Computed values

orthorhombic NiPtFe$_4$ [Cmmm, orthorhombic], ε$_{biax}$ = +1.6% in the (001) plane by PBEsol -> first-shell Ni bond distance (max.) 2.629 Å, ε$_{zz}$ (z normal to the (001) plane) -2.558 %
trigonal In$_2$NbZr$_3$C$_2$ [P3m1, trigonal] by r2SCAN -> DOS within ~0.2 eV of E$_F$ 0.342 states/eV per atom, Hill-averaged shear modulus G$_H$ 86.27 GPa, polycrystalline Young's modulus (Hill) 212.7 GPa, elastic constant C$_{11}$ 244.2 GPa, elastic constant C$_{12}$ 61.94 GPa, elastic constant C$_{13}$ 86.43 GPa
infinite-layer YNiO2 [P4/mmm] by HSE06 (remark: doubtful) -> mean atomic volume 11.6 Å^3/atom
NaCaIrH6 [P4/nmm] by MACE-MPA-0 (machine-learned potential) -> mean atomic volume 10.7 Å^3/atom
cubic Cu$_3$W$_4$YO$_{12}$ [Im-3, cubic] by PBEsol -> E$_{form}$ -1.71 eV per atom
Ti4PbC2Se [P-6m2] by PBEsol -> E$_{form}$ -0.93 eV per atom
cubic Rh$_7$W [Fm-3m, cubic] by PBEsol -> bulk modulus K 307 GPa
V2AlC MAX phase [P63/mmc] by PET-OMat-S (machine-learned potential) -> mean atomic volume 12.0 Å^3/atom
Sr2FeZnO6 [Fm-3m], at 6 GPa by r2SCAN -> net magnetization 0.40 μB per atom
triclinic C$_{32}$H$_{34}$N$_2$O$_2$S$_2$ [P-1, triclinic], under an applied pressure of 4.5 GPa by r2SCAN+D3(BJ) -> mass per unit volume 1.692 g cm⁻³, average nearest-neighbor distance ⟨d$_{NN}$⟩ 1.160 Å, shortest N–neighbor distance in the first coordination shell 1.375 Å, first-shell N bond distance (max.) 1.438 Å, volume change -17.42 %
cubic Hg$_3$Sc$_2$Sb$_4$ [P-43m, cubic], +1.2% [110] uniaxial strain by PBEsol -> electron band mass 0.40 mₑ
orthorhombic SnCoCuSe$_4$ [Imma, orthorhombic], using the CuCoSnS$_4$ cell parameters by PBEsol -> computed band gap 0.00 eV